{"compound": "amorphous Ga-Zn oxide (Ga:Zn = 1:1)", "system": "Zn atom (with a share of the trapped electrons; neighbours O at 1.92, 2.06 and 2.10 Å; nearest metal Zn at 2.40 Å; 2.42 Å from the defect) at an O vacancy holding one H (charge -1; as H on metal; the missing O was bonded to 2 Ga and 2 Zn; nearest metals Ga at 1.7 Å, Zn at 2.1 Å, Ga at 2.3 Å, Zn at 2.4 Å and Zn at 2.8 Å)", "method": "LAK on r2SCAN geometries", "remark": "such values missed their lab check; a learned potential made the glass; it may ionize in a larger cell; metals trap two of the electrons", "⁶⁷Zn quadrupole coupling constant (C_Q) [MHz]": -21.3, "electric field gradient asymmetry parameter": 0.31}